{"formula": "Y5Ti3N8", "sg": "R-3m, rhombohedral", "case": "under uniaxial strain of +0.8% in the [1-100] direction", "xc": "r²SCAN+SOC", "density of states within about 0.4 eV of the Fermi energy [states/eV per atom]": 0.281}
{"formula": "RbZn2Br5", "sg": "C2, monoclinic", "case": "cell parameters taken from RbZn2I5", "xc": "PBEsol", "electron band mass [mₑ]": 0.42}
{"formula": "Ag4Cd2SnGeS8", "sg": "Pm, monoclinic", "xc": "BEEF-vdW", "electron band mass [mₑ]": 0.13}
{"formula": "Ti7Pb", "sg": "I4/mmm, tetragonal", "xc": "TASK", "density of states within about 0.2 eV of the Fermi energy [states/eV per atom]": 1.006}
{"formula": "NbMo3CN3", "sg": "P3m1, trigonal", "case": "+0.8% isotropic strain within the (0001) plane", "xc": "PBEsol", "volume per atom [Å3/atom]": 10.3}
{"formula": "Sc2CuS", "sg": "Cmcm, orthorhombic", "xc": "PBEsol", "calculated bandgap [eV]": 0.00}
{"formula": "FeSi-type cobalt monosilicide", "xc": "PBEsol+DMFT", "max. long-lived d moment (PM state) [μB]": 0.080, "instantaneous d-shell moment (maximum over sites) [μB]": 1.314, "quasi-particle mass in units of the bare band mass": 1.283}
{"formula": "Sc3Ru4Sb", "sg": "R-3m, rhombohedral", "xc": "RPA@r²SCAN", "ΔE_f [eV atom⁻¹]": -0.57}
{"formula": "Co4Cu3", "sg": "R-3m, rhombohedral", "xc": "SevenNet-l3i5 (machine-learned potential)", "volume per atom [Å3/atom]": 11.4}
{"formula": "MoNO5", "sg": "C2/c, monoclinic", "case": "at 4 GPa", "xc": "r²SCAN", "volume per atom [Å3/atom]": 10.2}
{"formula": "Ag13In3", "sg": "Amm2, orthorhombic", "xc": "LDA", "remark": "doubtful: it includes the strain energy of another functional's geometry", "ΔE_f [eV atom⁻¹]": -0.01}
{"formula": "Cu3NbS4 (copper niobium sulfide)", "sg": "P-43m, cubic", "case": "cell parameters taken from Cu3VS4", "xc": "optB88-vdW", "electron band mass [mₑ]": 1.20}
{"formula": "Co4NiAl3", "sg": "P4mm, tetragonal", "xc": "r²SCAN+SOC", "density of states within about 0.2 eV of the Fermi energy [states/eV per atom]": 0.448, "maximum site-projected spin moment [μB]": 1.969, "maximum absolute m_orb over all atomic sites [μB]": 0.071}
{"formula": "C12H10I2ZnN2O4", "sg": "P-1, triclinic", "xc": "evGW0@r²SCAN", "calculated bandgap [eV]": 4.24}
{"formula": "C6H16O14", "sg": "P-1, triclinic", "case": "at 8 GPa", "xc": "DSH", "calculated lowest direct bandgap [eV]": 9.942}
{"formula": "BaCr2O5", "sg": "Pmmn, orthorhombic", "case": "+4.5% strain along the [001] axis, no transverse cell relaxation", "xc": "r²SCAN", "remark": "doubtful: two programs disagree under PBEsol", "total energy per atom referenced to zero strain [meV per atom]": 5.764}